Computed values

At the SCAN+rVV10 level, trigonal Co2 Cu7 (P-31m) (in the unit cell of Co2Pt7) shows a net moment of 0.45 μB per atom.
According to HISS, rhombohedral Cs1 Dy1 Se2 (R-3m) has a net moment of 1.25 μB per atom.
According to DFT-PBEsol, hexagonal Fe1 Si1 (P63/mmc) (wurtzite-type initial configuration) has a net moment of 0.65 μB per atom. In experiments on Fe1 Si1 (phase not stated), the saturation moment per atom is 0.1 μB (5 K, disordered alloy, per Fe atom, magnetisation measurements).
According to PBEsol+SOC, monoclinic C14H24CoN2O15P4 (C2/c) (remark: doubtful: the run may have ended in a false, metastable or unconverged electronic or spin state) has a net moment of 0.02 μB per atom.
According to rev-vdW-DF2+SOC, rhombohedral Cr1 Mn3 Te8 (R-3m) has a net moment of 0.92 μB per atom.
At the TM level, NbMo2Se4Te2 (P3m1) shows a net moment of 0.08 μB per atom.
According to SCAN, trigonal Fe5 Ge1 (P-3m1) has a net moment of 2.12 μB per atom.
According to DFT-PBEsol, cubic F6 Hf1 Mn1 (Fm-3m) (↑↑ spin arrangement) has a net moment of 0.62 μB per atom.